- orthorhombic FeSN (Pmn2_1, orthorhombic): MS1 (remark: doubtful: it includes the strain energy of another functional's geometry) mixing enthalpy with respect to Pnnm FeN2 and Pnnm FeS2 87.51 meV atom⁻¹
- cubic TiCo (Pm-3m, cubic), Li dopant on a Co site, 1 out of 16: PET-OMat-S (machine-learned potential) substitution energy 1.1 eV
- orthorhombic Co5Pt6Ni (Immm, orthorhombic), neutral Pt vacancy (next to 7 Co, 1 Ni and 4 Pt), 36-atom supercell, referenced to the pure elements: MACE-MPA-0 (machine-learned potential) formation enthalpy 1.9 eV
- monoclinic Ba2SrB2O6 (C2/m, monoclinic), neutral Ba vacancy, 33-atom supercell, referenced to the pure elements: DFT (r2SCAN) formation enthalpy 8.5 eV
- rhombohedral HfZrCS (R3m, rhombohedral), (11-20) surface plane, 10.1 Å slab: DFT (r2SCAN) electron work function 3.5 eV
- tetragonal Ta3Nb4 (I4/mmm, tetragonal), (110) surface plane, 11.6 Å slab: r²SCAN+SOC (remark: doubtful) density of states within about 0.2 eV of the Fermi energy 1.401 states/eV per atom
- tetragonal SrRuGe3 (I4mm, tetragonal), (100) surface plane, 13.3 Å slab: DFT-PBEsol specific surface energy 1.0 J m-2
- tetragonal Ta2RuPt (I4/mmm, tetragonal), neutral Pt-on-Ta antisite defect, 32-atom simulation cell: DFT (LDA) density of states within about 0.4 eV of the Fermi energy 0.696 states/eV per atom